compound & space group & system & method & result \\
\hline
W₃Zn₂CdIn₆ & Fmmm, No. 69 & same cell size and shape as W₃Zn₂CdAl₆ & r²SCAN & mean density of states in a window of roughly ±0.4 eV centred on EF 0.131 states/eV per atom \\
Ge₅C & P3m1, No. 156 & - & r²SCAN & softest optical mode frequency at q = 0 (negative if unstable) 62.30 1/cm \\
Zr3PtAl3Ge2 & P-62m & - & GGA-PBEsol & atomic volume 17.3 A^3/atom \\
Gd5In & P4/mmm & - & GGA-PBEsol & softest optical mode frequency at q = 0 (negative if unstable) 46.54 1/cm \\